Formula  Case  Theory  Remark  Result
4H-SiC  Rh in an interstitial position, 4H polytype, charge +1, spin 1, about C3v symmetry, nucleus: Si with 4 C at 1.86 to 1.95 Å and 1 Rh at 2.57 Å, 2.57 Å from the atom with the most spin, mean of 3 alike  DD-PBE0 on HSE06 geometries  the ground state is unsure  spin density integrated over the atom's Voronoi cell 0.010 electrons
Ge-I  complex of C on a lattice site and S on a lattice site, at the measured lattice, charge +1, spin 1/2, about C3v symmetry, nucleus: Ge with 4 Ge at 2.44 to 2.50 Å, 3.9 Å from the atom with the most spin, mean of 6 alike  hybrid DFT (HSE06)  -  spin density integrated over the atom's Voronoi cell 0.008 electrons; s-projected spin magnetization within the atom's PAW sphere 0.001 electrons; p-orbital spin population in the atom's PAW sphere 0.004 electrons